Calculated properties

## ZnMg3SeS2Te (space group #25)
B1WC results
remark: doubtful: it includes the strain energy of another functional's geometry
energy of mixing from Mg3ZnSe3Te and Mg3ZnS3Te in the Pmm2 structure: 9.428 meV/atom